Calculated properties

Q: What does MACE-MPA-0+D3(BJ) (machine-learned potential) give for Mg1 O2 Zn1 in P3m1, No. 156 (P3m1 order with 12% unlike pairs)?
A: The E − E(P3m1 order, 25% unlike pairs) is 0.052 meV atom⁻¹.

Task: estimate the DFT-PBE result for Pb2 S1 Se1 Sn2 Te2 in Pm, No. 6 (-0.5% biaxial strain in the (001) plane).
Answer: a-axis lattice constant 7.631 Å, b lattice parameter 4.402 Å, c 7.774 Å, ρ_calc 6.849 g/cm3, average nearest-neighbor distance 3.017 Å and shortest bond length from Pb to its first coordination sphere 2.898 Å

Q: What does DFT-PBE give for C1 Ir4 in Pm-3m, No. 221?
A: The a-axis lattice constant is 4.068 Å, the ρ_calc is 19.27 g/cm3 and the average nearest-neighbor distance is 2.202 Å.

Task: estimate the rev-vdW-DF2 result for Ge1 O2 Sn1 in Cm, No. 8.
Answer: a-axis lattice constant 4.879 Å, b lattice parameter 4.704 Å, c 11.59 Å, ρ_calc 5.579 g/cm3, average nearest-neighbor distance 1.988 Å and conventional unit-cell parameter β 91.08 °

Q: What does DFT-PBE give for B4 Fe1 Ta5 in P-3m1, No. 164?
A: The max. atomic spin moment m_s is 1.940 μ_B.

Q: What does DFT-PBEsol give for Ge3 Pt8 Si5 in Cm, No. 8?
A: The ⟨d⟩ from the Pt site to its 10 NNs is 2.694 Å.

Task: estimate the PBE+D3(BJ) result for As1 Pd1 Se1 in Immm, No. 71 (at 5 GPa).
Answer: d_max from Pd to its first coordination shell 2.817 Å and ΔV/V -4.287 %

Task: estimate the MACE-MPA-0 (machine-learned potential) result for LiZn3SbO6 in R-3c.
Answer: bulk modulus B 130 GPa

Task: estimate the DFT-PBEsol result for Fe2 Ni2 Pd1 Pt3 in Pmm2, No. 25.
Answer: D(E) averaged from about 0.2 eV below to about 0.2 eV above E_F 0.919 states/eV per atom, spin polarization near the Fermi level -52.56 % and max. atomic spin moment m_s 3.096 μ_B

Task: estimate the DFT-PBEsol result for In1 S2 Sb1 in P-6m2, No. 187.
Answer: volume 25 A^3/atom

Q: What does r²SCAN+rVV10 give for Bi1 O4 Se2 Y3 in Amm2, No. 38 (+1% biaxial strain in the (010) plane)?
A: The m_e* is 0.93 m0.

Q: What does DFT-r2SCAN give for CuInO2 in P4mm (at 6 GPa)?
A: The D(E) averaged from about 0.2 eV below to about 0.2 eV above E_F is 0.262 states/eV per atom and the Fermi-surface average of v_F is 6.138 10⁵ m/s.

Task: estimate the GW (G₀W₀@PBE) result for SrTiO3 (strontium titanium oxide) in Amm2, No. 38 (on the lattice of BaTiO3).
Answer: calculated E_g (direct) 4.875 eV
As measured, unstrained SrTiO3 (cubic perovskite) has a smallest direct gap of 3.75 eV (298 K, Gamma-Gamma).

Q: What does DFT-PBE give for Al4 As1 N1 P2 in R3m, No. 160?
A: The bulk modulus B is 86 GPa.

Q: What does DFT-PBE give for HfGeO4 (hafnium germanate) in Pmmm, No. 47 (remark: without LO-TO splitting)?
A: The highest optical phonon frequency at Γ is 856 cm⁻¹.

Q: What does DFT (LDA) give for ZnS (zinc(II) sulfide) in P63/mmc, No. 194 (started as P63/mmc) (remark: doubtful: it includes the strain energy of another functional's geometry)?
A: The E_f is -0.6 eV atom⁻¹.
In the lab, ZnS (F-43m) shows a formation enthalpy of -205.98 kJ/mol, or -1.0674 eV/atom (298 K, more stable of two crystalline forms).

Q: What does LAK give for As1 Cr1 Ni1 in P-62m, No. 189 (remark: doubtful)?
A: The D(E) averaged from about 0.2 eV below to about 0.2 eV above E_F is 0.246 states/eV per atom and the spin polarization near the Fermi level is 2.70 %.

Task: estimate the DFT (LDA) result for AgInS2 (AIS) in R3m, No. 160.
Answer: E_f -0.5 eV atom⁻¹

Task: estimate the DFT-PBEsol result for LaIr2Si2 in P4/nmm (+1% uniaxial strain along [001]).
Answer: energy difference ΔE with respect to the unstrained lattice 0.866 meV atom⁻¹ and applied uniaxial stress (σ > 0 for tension) 1.791 GPa

Task: estimate the rSCAN result for Fe1 Ge2 Ni1 in Pmc21, No. 26 (-2.25% biaxial strain in the (001) plane).
Answer: D(E) averaged from about 0.2 eV below to about 0.2 eV above E_F 0.520 states/eV per atom, spin polarization near the Fermi level -48.55 % and max. atomic spin moment m_s 1.926 μ_B

Q: What does rVV10 give for C1 Cl2 Co2 in P-3m1, No. 164?
A: The E_f is -0.1 eV atom⁻¹.

Q: What does DFT-PBEsol give for AlB4N3As2 in Cm?
A: The ρ_calc is 4.301 g/cm3, the average nearest-neighbor distance is 1.714 Å, the a-axis lattice constant is 11.50 Å, the b lattice parameter is 2.639 Å, the c is 8.562 Å and the conventional unit-cell parameter β is 128.9 °.

Task: estimate the DFT-PBEsol result for Br1 K1 O3 in R3m, No. 160.
Answer: calculated E_g (direct) 3.457 eV

Q: What does vdW-DF2 give for rutile-type iridium dioxide?
A: The D(E) averaged from about 0.2 eV below to about 0.2 eV above E_F is 0.575 states/eV per atom.